In experiments on bulk PbS (Fm-3m), the band gap is 0.41 eV (bulk). With HSE06@PBE, we obtain for the (001) surface of galena (PbS) (space group Fm-3m) (11.8 Å film) a calculated electronic band gap of 1.92 eV.